Calculated properties

compound  case  functional  remark  result
vacuum-separated Hf₀.₅Zr₀.₅O₂ (010) slab containing 8 cation planes and constructed from the non-centrosymmetric orthorhombic structure (space group Pca2_1)  spontaneous polarization along c, Hf/Zr/Hf/Zr plane sequence, top and bottom surfaces each with 2 H₂O added per 27 Å²  r²SCAN+rVV10  not checked against measurements  vertical distance from cation layer 1 to cation layer 2, counted from the surface and averaged over the upper and lower faces 2.313 Å; vertical distance from cation layer 2 to cation layer 3, counted from the surface and averaged over the upper and lower faces 2.696 Å; vertical distance from cation layer 3 to cation layer 4, counted from the surface and averaged over the upper and lower faces 2.341 Å; vertical distance from cation layer 4 to cation layer 5, counted from the surface and averaged over the upper and lower faces 2.696 Å
a free-standing (011) film of 5 cation layers cut from antipolar orthorhombic (Pbca) ZrO2  indexed on a 10.1 × 5.3 × 5.1 Å cell, bare  r²SCAN+rVV10  not checked against measurements  vertical distance from cation layer 1 to cation layer 2, counted from the surface and averaged over the upper and lower faces 1.651 Å; vertical distance from cation layer 2 to cation layer 3, counted from the surface and averaged over the upper and lower faces 1.910 Å
free-standing (010) slab of monoclinic (P21/c) HfO₂ with 6 cation layers  under -3% biaxial strain, clean surfaces  r²SCAN+rVV10  not checked against measurements  vertical distance from cation layer 1 to cation layer 2, counted from the surface and averaged over the upper and lower faces 2.452 Å; vertical distance from cation layer 2 to cation layer 3, counted from the surface and averaged over the upper and lower faces 2.700 Å; vertical distance from cation layer 3 to cation layer 4, counted from the surface and averaged over the upper and lower faces 2.631 Å